First-principles data

crystal  symmetry  system  theory  remark  result
orthorhombic Ti2WSi6  C222  -  DFT (PBEsol)  -  formation energy -0.6 eV atom⁻¹
tetragonal CuSnO2  P4mm  2D sheet, 1-layer  PBE+D3  doubtful  mean density of states in a window of roughly ±0.2 eV centred on E_F 0.256 states/eV per atom
CdHgSSe  P3m1  (11-20) surface, 8.4 Å film  DFT-LDA  -  ionization energy 5.9 eV
trigonal HgZnSeTe  P3m1  -  DFT (PBEsol)  -  shear modulus (VRH average) 18.17 GPa; Young's modulus (Voigt–Reuss–Hill average) 48.71 GPa; C11 74.96 GPa; C12 40.60 GPa; C13 33.27 GPa; C33 95.81 GPa